DFT results

When He at an interstitial site (He_i) in tetragonal Zr3SiO8 (I-42m, No. 121) is calculated with DFT (r2SCAN), the binding energy of one added He atom is -1.45 eV, the volume that one added He atom takes up is 2.6 Å³ and the change of the cell's net moment with one He atom added is 0.00 μB.